Simulation summary

We ran HSE06+D3 on Li$_{2}$BiSbS$_{2}$Cl$_{4}$ (Amm2) and found that its onset energy of strong light absorption (abs. coeff. 10/μm) is 3.941 eV, its reflectance (589 nm) is 16.61 %, its real part of the complex refractive index at 589 nm is 2.376, its absorption index k at 589 nm is 0.000, its real part of the complex refractive index at 193 nm is 2.028 and its absorption index k at 193 nm is 1.987.

We ran r2SCAN+rVV10 on SnPt2S4Se2 (P3m1) and found that its onset energy of strong light absorption (abs. coeff. 10/μm) is 1.502 eV, its reflectance (589 nm) is 44.63 %, its real part of the complex refractive index at 589 nm is 3.968, its absorption index k at 589 nm is 1.996, its real part of the complex refractive index at 193 nm is 2.415 and its absorption index k at 193 nm is 1.701.

We ran MS2 on Sr$_{2}$BiSbO$_{6}$ (R-3) (lattice parameters set to Ca$_{2}$BiSbO$_{6}$ values) and found that its onset energy of strong light absorption (abs. coeff. 10/μm) is 3.289 eV, its reflectance (589 nm) is 15.90 %, its real part of the complex refractive index at 589 nm is 2.327, its absorption index k at 589 nm is 0.000, its real part of the complex refractive index at 193 nm is 2.062 and its absorption index k at 193 nm is 0.977.

When IrAsTe (Pca2$_{1}$) (uniaxially strained by -0.75% along [010]) is calculated with r²SCAN, the onset energy of strong light absorption (abs. coeff. 10/μm) is 1.932 eV, the reflectance (589 nm) is 47.63 %, the real part of the complex refractive index at 589 nm is 5.336, the absorption index k at 589 nm is 0.780, the real part of the complex refractive index at 193 nm is 1.619 and the absorption index k at 193 nm is 2.661.

When MgCd2HgS4 (I-42m) (+1.6% uniaxial strain along [100], other dimensions held) is calculated with PBEsol, the onset energy of strong light absorption (abs. coeff. 10/μm) is 2.566 eV, the reflectance (589 nm) is 22.52 %, the real part of the complex refractive index at 589 nm is 2.768, the absorption index k at 589 nm is 0.303, the real part of the complex refractive index at 193 nm is 2.108 and the absorption index k at 193 nm is 1.480.

We ran GW (G₀W₀@r2SCAN) on orthorhombic BaCu$_{2}$Se$_{2}$ (biaxially strained by +1.5% in the (001) plane) and found that its onset energy of strong light absorption (abs. coeff. 10/μm) is 2.227 eV, its reflectance (589 nm) is 29.45 %, its real part of the complex refractive index at 589 nm is 3.322, its absorption index k at 589 nm is 0.392, its real part of the complex refractive index at 193 nm is 2.425 and its absorption index k at 193 nm is 1.780.

We ran evGW0@r2SCAN on BaSrLaTaO6 (Cm) and found that its onset energy of strong light absorption (abs. coeff. 10/μm) is 6.258 eV, its reflectance (589 nm) is 10.96 %, its real part of the complex refractive index at 589 nm is 1.990, its absorption index k at 589 nm is 0.000, its real part of the complex refractive index at 193 nm is 2.823 and its absorption index k at 193 nm is 0.234.

We ran PBEsol0 on Sr$_{2}$SnO$_{4}$ (distrontium stannate) (P4$_{2}$/ncm) (uniaxially strained by -1% along [001]) and found that its onset energy of strong light absorption (abs. coeff. 10/μm) is 6.140 eV, its reflectance (589 nm) is 8.392 %, its real part of the complex refractive index at 589 nm is 1.816, its absorption index k at 589 nm is 0.000, its real part of the complex refractive index at 193 nm is 2.167 and its absorption index k at 193 nm is 0.205.

When hexagonal dilithium peroxide is calculated with HSE06, the onset energy of strong light absorption (abs. coeff. 10/μm) is 7.001 eV, the reflectance (589 nm) is 5.560 %, the real part of the complex refractive index at 589 nm is 1.617, the absorption index k at 589 nm is 0.000, the real part of the complex refractive index at 193 nm is 1.784 and the absorption index k at 193 nm is 0.104.

When SrCu$_{2}$SiSe$_{4}$ (I222) is calculated with GW (G₀W₀@HSE06), the onset energy of strong light absorption (abs. coeff. 10/μm) is 3.165 eV, the reflectance (589 nm) is 21.43 %, the real part of the complex refractive index at 589 nm is 2.724, the absorption index k at 589 nm is 0.035, the real part of the complex refractive index at 193 nm is 2.567 and the absorption index k at 193 nm is 1.767.

When Sc$_{3}$SbSe$_{2}$Te$_{4}$ (Pm) is calculated with rev-vdW-DF2, the onset energy of strong light absorption (abs. coeff. 10/μm) is 1.463 eV, the reflectance (589 nm) is 46.41 %, the real part of the complex refractive index at 589 nm is 4.168, the real part of the complex refractive index at 193 nm is 1.572 and the absorption index k at 193 nm is 1.661.

When KScC2O6 (R-3) is calculated with PBEsol, the onset energy of strong light absorption (abs. coeff. 10/μm) is 4.730 eV, the reflectance (589 nm) is 8.395 %, the real part of the complex refractive index at 589 nm is 1.816, the absorption index k at 589 nm is 0.000, the real part of the complex refractive index at 193 nm is 1.720 and the absorption index k at 193 nm is 0.763.